First-principles data

Al2 Co1 Fe1 Mn2 Pt2 in #115 by TM -> net magnetic moment μ 1.13 μB/atom
Pu4BiAs3 in Pm-3m by HSE06 -> net magnetic moment μ 2.50 μB/atom
Al2 Co1 Cu6 Rh3 in #8 by r2SCAN+rVV10 -> net magnetic moment μ 0.23 μB/atom
Mg1 Mn1 Se2 in #115, under 1.5 GPa pressure by PBEsol -> net magnetic moment μ 1.25 μB/atom
Ca1 Mn1 Sb2 in #129, (001)-plane biaxial strain: -1.5% by AM05 -> net magnetic moment μ 0.00 μB/atom
MnGe2 in P4/mmm, spins alternating (110) planes by TM -> net magnetic moment μ 0.00 μB/atom
CrNbO3 in R-3c by v2-sregTM -> net magnetic moment μ 0.98 μB/atom
Cd1 La2 Mn1 O6 in #148 by r2SCAN+rVV10 -> net magnetic moment μ 0.30 μB/atom
Co9 Fe1 Pt2 in #156, (11-20)-plane biaxial strain: +1% by r2SCAN -> net magnetic moment μ 1.65 μB/atom
Co1 N2 O8 Sr2 in #12 by optPBE-vdW -> net magnetic moment μ 0.23 μB/atom
Mn1 S3 Se3 Sn2 in #8 by HISS -> net magnetic moment μ 0.33 μB/atom
Pt4CoCu3O8 in R-3m by BEEF-vdW (remark: doubtful) -> net magnetic moment μ 0.12 μB/atom
Co3 F6 O6 V4 in #5 by PBE+U -> net magnetic moment μ 0.16 μB/atom
S2 Se4 Ti2 V1 in #156 by HSE06+D3(BJ) -> net magnetic moment μ 0.11 μB/atom
H2NiO2 in P-3m1 by r2SCAN+rVV10 -> net magnetic moment μ 0.40 μB/atom
Fe6 N2 Si3 in #166, under 6 GPa pressure by OFR2 -> net magnetic moment μ 0.42 μB/atom
Co1 Mn2 Pt5 in #156, (0001)-plane biaxial strain: +3% by r2SCAN -> net magnetic moment μ 1.40 μB/atom
AuCuFe2O4 in P-6m2, +1.2% biaxial strain in the (0001) plane by LAK -> net magnetic moment μ 1.25 μB/atom
Co4 Cu3 Ni5 in #25 by LDA -> net magnetic moment μ 0.75 μB/atom
Cr1 Pd6 Y1 in #123 by LDA (remark: not the ground state) -> net magnetic moment μ 0.28 μB/atom
CrRuP in Pnma, +2.4% biaxial strain in the (001) plane, other dimensions held by HLE16 -> net magnetic moment μ 0.00 μB/atom
Eu3HgSTe3 in R3m by PBEsol -> net magnetic moment μ 2.61 μB/atom
Ca1 Mn1 O2 in #59, under 2 GPa pressure by OFR2 -> net magnetic moment μ 1.25 μB/atom
Al4 Mn2 Ni1 Pd1 in #47, (001)-plane biaxial strain: +4.5% by PBEsol -> net magnetic moment μ 0.56 μB/atom